Calculated properties

Calculations on CrMnB2 (Amm2) with r2SCAN yield an elastic constant (C11) of 531 GPa, an elastic constant (C12) of 138 GPa, an elastic constant (C13) of 109 GPa, an elastic constant (C22) of 474 GPa, an elastic constant (C23) of 134 GPa and an elastic constant (C33) of 560 GPa.
With r2SCAN, we obtain for α-samarium metaborate a mean Bader basin volume (Sm) of 14.5 Å³, a mean Bader basin volume (B) of 1.4 Å³ and a mean Bader basin volume (O) of 13.4 Å³.
Calculations on LiZnSb (F-43m) with r2SCAN yield a volume of 21.3 Å³ per atom.
With r2SCAN, we obtain for Mn$_2$Co$_3$IrGa$_2$ (P-4m2) a site moments (Mn) of 3.12 μB and a site moments (Ga) of -0.06 μB.
With r2SCAN, we obtain for RbTcF$_5$ (C2/c) an electrons per atom (filled shells, Rb 4p) of 6.0, a band centre from the valence band top (filled shells, Rb 4p) of -8.94 eV, an electrons per atom (filled shells, Tc 4d) of 4.5, a band centre from the valence band top (filled shells, Tc 4d) of -3.63 eV, an electrons per atom (filled shells, F 2p) of 5.6 and a band centre from the valence band top (filled shells, F 2p) of -4.37 eV.
With r2SCAN, we obtain for Rb2Pb2Ge2O7 (P-3m1) a calculated least direct gap of 3.81 eV and a calculated band gap with spin-orbit coupling of 3.59 eV.
Calculations on Ca3Sn2N2 (P21/m) with r2SCAN yield a permittivity at 633 nm (ε1) of 9.0 and a permittivity at 633 nm (ε2) of 8.9.
With r2SCAN+U, we obtain for SrFeF$_4$ (C2/c) a mean spins with what they induce (Fe) of 4 μB.